Calculated properties

SbO2F(100) surface [P21/c] / DFT-r2SCAN / E_surf 0.0 J m⁻²